Crystal, Symmetry, Functional, Remark, Result
Cs4H3Br, Pmmm, LDA, doubtful, hole mass (harmonic mean over directions) 0.705 m_e
K3Sc3SeTe5, "Cm, monoclinic", PBEsol, -, hole mass (harmonic mean over directions) 0.285 m_e; shear modulus (Hill average) 20.63 GPa; Young's modulus (Hill average) 51.45 GPa; highest zone-centre vibration of the computed cell 244.1 cm⁻¹; energy of mixing from KScSe2 and KScTe2 in the R-3m structure 7.758 meV/atom; Poisson's ratio (Hill average) 0.247
mercury hafnium fluoride HgHfF6, "R-3, rhombohedral", PBEsol, doubtful, hole mass (harmonic mean over directions) 1.158 m_e; Poisson's ratio (Hill average) 0.031; longitudinal speed of sound in a polycrystal 1.636 km/s
KTlIn2F4, Pm, MS0, -, hole mass (harmonic mean over directions) 0.240 m_e
niobium vanadium oxide Nb3VO10, "Pm, monoclinic", HSE06+D3(BJ), -, hole mass (harmonic mean over directions) 2.068 m_e; highest zone-centre vibration of the computed cell 1045 cm⁻¹
AlGa2N2P, "Imm2, orthorhombic", optB88-vdW, doubtful: the gap is so narrow that the bands may be inverted, hole mass (harmonic mean over directions) 0.448 m_e
lanthanum gold sulfide LaAuS2, "Pnnm, orthorhombic", r²SCAN, doubtful, hole mass (harmonic mean over directions) 0.806 m_e
lithium yttrium selenide LiYSe2, "P-3m1, trigonal", WC, -, hole mass (harmonic mean over directions) 0.410 m_e